DFT results

| Compound | Case | Theory | Remark | Surface segregation energy from an interstitial site in bulk Cu, solute at its most stable site on either fracture surface (negative if bound) [eV] |
|---|---|---|---|---|
| H at the Σ13 (431)[-111] symmetric tilt grain boundary in fcc Cu | one solute atom per 0.98 nm² | r²SCAN | not checked against measurements | -0.79 |